DFT results

| Formula | Case | Method | Remark | Oxygen-17 quadrupolar coupling C_Q [MHz] |
|---|---|---|---|---|
| amorphous InGaZnO4 with a low mass density of 5.24 g cm⁻³ | O atom (bonded to 2 In and 2 Ga at 1.89 to 2.63 Å), pristine, quenched model 4 | HSE06 on r²SCAN geometries | such values missed their lab check; a learned potential made the glass | 2.66 |